| crystal | case | functional | remark | result |
|---|---|---|---|---|
| Ta(NMe2)5 adsorbed on amorphous Al2O3 with 7.2 F per nm² | coverage 0.45 per nm², intact | r2SCAN+rVV10 | not checked against measurements; partly dissociated, with a bond stretched by over 18%; one small patch, and a learned potential made the glass; the surface is metastable, as it has a lower form; a bond of the surface opens | electronic adsorption energy ΔE_ads, exothermic negative -2.13 eV |
| RuCp2 adsorbed on bare anatase TiO2(101) | coverage 0.86 per nm², intact | RPA+rSE@PBEsol//r2SCAN+rVV10 | not checked against measurements | electronic adsorption energy ΔE_ads, exothermic negative -0.74 eV |
| adsorbed N2O on Si(110):H with every surface Si site bearing one H | coverage 0.80 per nm², intact | RPBE-D3//r2SCAN+rVV10 | not checked against measurements; at best metastable, as a reacted form is lower in r2SCAN+rVV10 | electronic adsorption energy ΔE_ads, exothermic negative -0.14 eV |
| SiH3F adsorbed on Mo(111) | - | RPBE//rev-vdW-DF2 | the same calculation in rev-vdW-DF2 missed its lab check; some starts fell apart, so it may be short-lived | adsorbate binding energy (negative = attractive) -0.92 eV; formation energy w.r.t. HF(g) + SiH4(g) + H2(g) -1.90 eV |
| CO_ad on the NiAl(110) facet terminated by both Al and Ni and already bearing Al(CH3) at a surface density of 5.3 nm⁻² | 0.94 nm² cell | r2SCAN+rVV10//rev-vdW-DF2 | the same calculation in rev-vdW-DF2 missed its lab check on clean surfaces | adsorbate binding energy (negative = attractive) -1.46 eV; coverage-induced change in adsorption energy from the clean surface (positive if weaker) 0.01 eV |
| O3 on beta-Si3N4 (0001) having 6.0 OH/nm² plus 6.0 NH/nm² | coverage 0.67 per nm², intact | r2SCAN+rVV10 | not checked against measurements; the gap nearly closes, so it's sensitive to the cell and method; the surface is metastable, as it has a lower form | electronic adsorption energy ΔE_ads, exothermic negative -0.39 eV |
| CH3OH adsorbed on F-precovered Ir(111) with 3.9 F atoms per nm² | 1.03 nm² cell | optB88-vdW//rev-vdW-DF2 | the same calculation in rev-vdW-DF2 missed its lab check on clean surfaces | adsorbate binding energy (negative = attractive) -1.58 eV; coverage-induced change in adsorption energy from the clean surface (positive if weaker) -0.86 eV |
| AlMe2Cl adsorbed on fluorinated monoclinic HfO2(001), with 7.6 bridging F per nm² | coverage 0.95 per nm², intact | RPBE-D3//r2SCAN+rVV10 | not checked against measurements; one of several forms of this termination; counts from the monomer, though the vapour can be largely dimers; the surface is metastable, as it has a lower form | electronic adsorption energy ΔE_ads, exothermic negative -1.63 eV |